Ta in Im-3m, 1/2⟨111⟩ dislocation of edge character, b ∥ ⟨111⟩ with b = 1/2⟨111⟩, ξ ∥ ⟨112⟩, (110) glide plane, periodic array of dipoles with cores spaced 25 Å / r2SCAN on PBEsol geometries (remark: not checked against measurements) / line energy (core and elastic parts) 1.119 eV/Å
O-precovered Ru(0001) (0.25 ML, hcp sites, 2×2), surface Ru atom (bonded to O and 9 Ru, and to O of the adsorbate; 1.1 Å below the adsorbate-free surface's top heavy atom) beside intact adsorbed Si(OEt)4, at a coverage of 0.99/nm² / RPBE ΔSCF on r2SCAN+rVV10 geometries (remark: its lab check passed, but had no case like this) / core-level Ru 3d5/2 binding energy (from the Fermi level, calibrated to one measured line) 280.12 eV / core-level Ru 3d5/2 binding-energy shift (relative to the substrate's own line) 0.13 eV
monoclinic HfO2(001) between TaN(001) electrodes, O on N's site (in the electrode's outer plane; nearest its centre are O at 0.0 Å, Ta at 2.1 Å and Ta at 2.2 Å) in a stack / PBEsol on r2SCAN geometries (remark: atoms' shifts narrowly missed their lab check; one small model of the interface; the stack has a lower, rebuilt form) / initial-state Ta 4f binding-energy shift caused by the defect (one atom 2.1 Å from the defect's centre) 0.29 eV / initial-state Ta 4f binding-energy shift caused by the defect (one atom 2.2 Å from the defect's centre) 0.08 eV / initial-state Ta 4f binding-energy shift caused by the defect (one atom 2.3 Å from the defect's centre) 0.13 eV / initial-state Ta 4f binding-energy shift caused by the defect (one atom 2.4 Å from the defect's centre) 0.03 eV / initial-state Ta 4f binding-energy shift caused by the defect (one atom 2.5 Å from the defect's centre) -0.06 eV / initial-state O 1s binding-energy shift caused by the defect (one atom 2.8 Å from the defect's centre) 0.07 eV
Si(111):H (1 H per top Si) after H → Cl exchange at 5.2 sites/nm², recoil ejection of Cl from the surface, PKA: outermost Cl with 1 Cl–Si bond to the surface, direction: outward normal, cell: 1.15 nm², temperature: 0 K / r2SCAN molecular dynamics (remark: this method missed its lab check on differences between elements' cohesive energies) / threshold recoil energy 4.83 eV / ratio of the threshold recoil energy to the frozen-atom removal energy 1.18
bare Mo(110), reaction MoCl5 → MoCl4* + Cl* at a full inhibitor layer of methanesulfonic acid (bound by MeSO3H → CH3SO3* + ½ H2; 5.9 per nm²), less one molecule per cell,, 1.54 nm² cell / r2SCAN+rVV10 (remark: not checked against measurements; a higher saddle may lie on the way; an unconfirmed saddle; the adsorbed precursor is ionized, so this holds only at about one per cell; the reference layer relaxed to a lower form) / activation barrier (from the adsorbed state) 2.11 eV
antipolar orthorhombic Pbca ZrO2 with a calcium cation fraction of 3.12% and a compensating oxygen-vacancy concentration of 1.56% of O sites, ε_xx = ε_yy = +3% referred to the polar phase's (111) plane, this phase's own lowest-energy orientation, one SQS realization, Zr31CaO63 / r2SCAN+rVV10 / mean Bader charge of Ca 1.60 e / mean Bader charge of Zr 2.69 e / mean Bader charge of O -1.35 e
polar orthorhombic (Pca21) HfO2 with Zr on 75% of the cation sites, stress-free, one quasi-random Zr24Hf8O64 cell, uniform polarization reversal with the polar and spacer layers swapping roles / HSE06 on r2SCAN+rVV10 geometries (remark: another path to the same state is lower) / calculated band gap (at the transition state) 6.33 eV
In-Ga-Zn oxide (amorphous, 2:1:1 metal atomic ratio), O atom (bonded to 2 In, 1 Ga and 1 Zn; 3.19 Å from the defect) at interstitial H (charge -1; as a hydroxyl; nearest metals Ga at 2.4 Å, Zn at 2.5 Å, In at 2.6 Å, Zn at 2.7 Å and Ga at 3.1 Å) / HSE06 on r2SCAN geometries (remark: such values missed their lab check; a learned potential made the glass; metals trap two of the electrons, and in HSE06 such forms are almost never as stable as charge +1; includes a lasting rearrangement of the glass) / quadrupole coupling C_Q of ¹⁷O 2.54 MHz
Si3H8 on a ScSi(010) surface terminated by both Sc and Si atoms (indexed with c < a < b) / detailed balance with unit sticking on RPBE//rev-vdW-DF2 (remark: the same calculation in rev-vdW-DF2 missed its lab check on binding energies; some starts fell apart, so it may be short-lived) / log10 of the desorption rate constant in s⁻¹ (200 °C) 9.2 / log10 of the desorption rate constant in s⁻¹ (300 °C) 11.1 / log10 of the desorption rate constant in s⁻¹ (400 °C) 12.4
monoclinic (P21/c) ZrO2 with B on 6.25% of the cation sites and compensating vacancies on 1.56% of the O sites, stress-free, one quasi-random Zr30B2O63 cell / LDA (remark: not checked against measurements) / energy relative to the polar Pca21 phase -50.0 meV per formula unit
Ta(NMe2)5 adsorbed on α-cristobalite SiO2(101) with 4.9 Si-CH3 per nm², non-dissociative adsorption, θ = 0.61 nm⁻² / r2SCAN+rVV10 (remark: not checked against measurements) / adsorption energy (negative if bound) -0.62 eV
a-Al2O3 (7.2 OH/nm²), reaction MoCl5 → MoCl4* + Cl* at a full inhibitor layer of butylphosphonic acid (bound by BuPO3H2 + OH* → PC4H10O3* + H2O; 5.4 per nm²), less one molecule per cell,, cell footprint 1.11 nm² / rev-vdW-DF2//r2SCAN+rVV10 (remark: not checked against measurements; a surface atom is drawn up, over an unknown barrier; one patch of a glass that a learned potential made; the reference layer relaxed to a lower form; the slab has a lower form) / reaction energy (from the separated reactants to the adsorbed products) -0.78 eV